Nb1 Pt3 S2 Se8 Ta1 (No. 8)
functional: MS0
computed electronic band gap: 0.00 eV

C1 Li1 Na1 O3 (No. 194)
functional: HSE06
computed electronic band gap: 4.78 eV